Calculated properties

formula, space group, theory, remark, energy of mixing from Ru3Ge and Ru3Ga in the P63/mmc structure [meV/atom]
Ru6GaGe, P-6m2, PET-OMAD-S (machine-learned potential), doubtful: the cell and its end members may not have kept one structure, 0.717